Task: estimate the PBEsol on HSE06 bands+SOC result for Al1 Mg1 Rh1 Ti1 (F-43m).
Answer: isotropically averaged electron mobility μe at 300 K 43.75 cm2/V·s and isotropically averaged hole mobility (T = 300 K) 23.98 cm2/V·s

Task: estimate the r2SCAN result for Cd3 Mg3 Se5 Te1 (P3m1).
Answer: heat of formation -1.07 eV/atom